DFT results

Compound, Symmetry, System, Theory, Remark, Result, observed
Mg2RuIrZn2, Amm2, 1 + 1 superlattice, PET-OMat-S (machine-learned potential), -, elastic Debye temperature 314.5 K, -
SnMgSeTe, P63mc, -, SG4, doubtful, mean electron effective mass 0.31 m_e, -
OsCoSn4, I422, -, DFT-PBEsol, -, calculated band gap 0.00 eV, -
MnRuP4, P2/m, -, MS-PBEl, doubtful: it includes the strain energy of another functional's geometry, formation energy -0.48 eV/atom, -
Co2PtCu3, Amm2, -, DFT (r2SCAN), -, calculated band gap 0.00 eV, -
Ce2IrPtSi2, Imm2, 1 + 1 superlattice, TM, -, volume 20.0 Å³/atom, -
Zn2C3, C2/m, -, DFT (r2SCAN), -, hole mass (harmonic mean over directions) 0.511 m_e, -
Sc3TiNiPt, P4/mmm, 1 + 1 superlattice, DFT (r2SCAN), doubtful: the cell isn't fully relaxed, formation energy -0.59 eV/atom, -
ZrSnO4, P-4m2, 1 + 1 superlattice, hybrid DFT (HSE06), -, volume 11.4 Å³/atom, -
Ni2Au, P-3m1, -, PBEsol+DMFT, -, largest lasting moment of a d shell in the paramagnet 0.407 μB; largest instantaneous moment of a d shell 1.032 μB; mass enhancement of the quasiparticles 2.826, -
LaCuAu2, Cmcm, -, vdW-DF-C09, -, density of states within about 0.4 eV of the Fermi level 0.488 states/eV per atom, -
orthorhombic Ga2Se3, -, -, r2SCAN+D4, -, formation energy -0.69 eV/atom, "Ga2Se3 (phase not stated): formation enthalpy -406 kJ/mol (298 K, emf cell)"